{"compound": "ordered Zn₀.₅Hg₀.₅Se₀.₅Te₀.₅", "space_group": "R3m", "method": "PET-OMAD-S (machine-learned potential)", "minimum optical phonon frequency ω_min at the Γ point (imaginary modes negative) [cm⁻¹]": 27.74}
{"compound": "ordered Si₀.₅Ge₀.₅", "space_group": "P3̄m1", "system": "ε = -4.5% along [0001], all other strain components zero", "method": "GFN1-xTB (tight binding)", "minimum optical phonon frequency ω_min at the Γ point (imaginary modes negative) [cm⁻¹]": 38.50}
{"compound": "ZrN", "space_group": "P6₃/mmc", "system": "uniaxial strain ε = -3% along [11̄00]", "method": "DFT-PBE", "minimum optical phonon frequency ω_min at the Γ point (imaginary modes negative) [cm⁻¹]": 168.9}
{"compound": "Ge₂Si", "space_group": "I4̄m2", "system": "(001) biaxial strain, ε = +1%", "method": "DFT (LDA)", "minimum optical phonon frequency ω_min at the Γ point (imaginary modes negative) [cm⁻¹]": 80.86}
{"compound": "zinc-blende InP", "space_group": "F4̄3m", "system": "(001) biaxial strain, ε = -1%", "method": "DFT (LDA)", "minimum optical phonon frequency ω_min at the Γ point (imaginary modes negative) [cm⁻¹]": 310.1}
{"compound": "ordered W₀.₅Mo₀.₅N", "space_group": "P3̄m1", "method": "DFT-PBEsol", "minimum optical phonon frequency ω_min at the Γ point (imaginary modes negative) [cm⁻¹]": 141.2}
{"compound": "MgCdF4", "space_group": "Cmmm", "system": "-1.5% biaxial strain in the (010) plane", "method": "DFT-PBEsol", "minimum optical phonon frequency ω_min at the Γ point (imaginary modes negative) [cm⁻¹]": -51.53}
{"compound": "hieratite (K₂SiF₆)", "system": "(001) biaxial strain, ε = +1%", "lab value": "unstrained K2SiF6 (I1_1 type, Fm-3m): refractive index 1.3391 (at 589 nm)", "method": "DFT-r2SCAN", "minimum optical phonon frequency ω_min at the Γ point (imaginary modes negative) [cm⁻¹]": 61.05, "average high-frequency dielectric constant": 1.854, "directionally averaged long-wavelength refractive index": 1.362, "birefringence n∥ − n⊥ relative to the optic axis": -0.001}